Calculated properties

## orthorhombic In2Ga5As2Sb5 (Imm2, No. 44), As-site P, 1 out of 4
AM05 results
remark: doubtful: it includes the strain energy of another functional's geometry
ΔE_sub: 0.11 eV

## γ-indium(II) selenide, Se-site Pd (site 1 of 2), 7.14% Pd-doped
rVV10 results
calculated widest DOS gap near the Fermi level EF: 0.640 eV
calculated E_gap (HOMO-LUMO): 0.640 eV
lab value: undoped InSe (γ, R3m): band gap = 1.25 eV (single crystal, 298 K, PL peak energy, exfoliated multilayer flake about 20 nm thick, photoluminescence)

## trigonal Ti5NbAl2C4 (P3m1, No. 156), neutral antisite Al on the Ti sublattice (site 3 of 5), periodic cell with 48 atoms
r2SCAN+D3(BJ) results
density of states N(E) averaged over approximately EF ± 0.4 eV: 0.289 states/eV per atom

## Ge2ZrF8 (C2/m)
rVV10 results
reciprocal of the direction-averaged inverse hole effective mass: 1.370 mₑ